Ge5Si3 [R3m, no. 160] by DFT-PBEsol → V/N 21.6 Å3/atom
VF5 [Cc, no. 9], at a pressure of 2 GPa by MACE-MPA-0+D3(BJ) (machine-learned potential) → lowest optical phonon frequency at Γ (imaginary shown as negative) -33.99 cm⁻¹
Cu4Zr2Se3S3 [Cm, no. 8] by hybrid DFT (HSE06) → ρ_calc 5.198 g/cm^3, average distance from each atom to its closest neighbor 2.348 Å, a 19.06 Å, b-axis length 3.823 Å, cell length c 6.804 Å, cell angle beta (conventional cell) 97.24 deg
damiaoite (PtIn2), ε_biax = +2.4% in the (111) plane by hybrid DFT (HSE06) (remark: doubtful) → ΔE vs. the undeformed cell 12.79 meV per atom